Calculated properties

CeYbAl$_{2}$O$_{6}$ (Imm2) | r2SCAN+U | 4f-projected electron count per Yb site in the occupied bands 13.3 | occupied Yb 4f band center relative to the Fermi level -1.46 eV | 3p-projected electron count per Al site in the occupied bands 0.6 | occupied Al 3p band center relative to the Fermi level -5.80 eV | 2p-projected electron count per O site in the occupied bands 5.0 | occupied O 2p band center relative to the Fermi level -4.12 eV
Pd$_{5}$Te (C2/m) | DFT-r2SCAN | elastic stiffness C11 190 GPa | elastic stiffness C12 145 GPa | elastic stiffness C13 107 GPa | elastic stiffness C22 190 GPa | elastic stiffness C23 124 GPa | elastic stiffness C33 192 GPa
Li$_{2}$CaHfF$_{8}$ (I$\bar{4}$) | r2SCAN shifted to the HSE06 gap | long-wavelength refractive index 1.48 | electronic contribution to the dielectric constant 2.21 | RI at 589 nm 1.49 | Δn(λ → ∞) 0.008 | Δn at 589 nm 0.009 | Abbe number (ν$_{d}$) 110
InTa4Te8 (F-43m) | r2SCAN+rVV10 | density 8.65 g/cm³
wolframite-type ScTaO$_{4}$ | DFT-r2SCAN | shear elastic modulus 79.4 GPa | modulus of elasticity in tension 209 GPa | Poisson's ratio ν 0.32 | density 6.89 g/cm³ | bulk modulus under hydrostatic loading 189 GPa | universal anisotropic index 0.47
Cs2CuAuH6 (I4/mmm) | DFT-r2SCAN | m*$_{DOS}$ (electrons) 2.9 m₀ | N$_{c}$ at room temperature 1.2e+20 cm^-3 | energy of the next conduction band above the lowest one 0.79 eV | hole effective mass 0.87 m₀ | effective hole mass for density of states calculations 2.9 m₀ | effective valence band density of states (300 K) 1.2e+20 cm^-3
Pd$_{7}$SnP$_{2}$Te$_{2}$ (I4/mmm) | DFT-HSE06 | calculated electronic band gap 0.0 eV
Mg$_{3}$AgZn (Pmmn) | DFT-r2SCAN | interband imaginary permittivity ε″ at 0.5 eV 59 | interband imaginary permittivity ε″ at 0.75 eV 48 | interband imaginary permittivity ε″ at 1 eV 34 | interband imaginary permittivity ε″ at 1.25 eV 30 | interband imaginary permittivity ε″ at 1.5 eV 43 | interband imaginary permittivity ε″ at 2 eV 18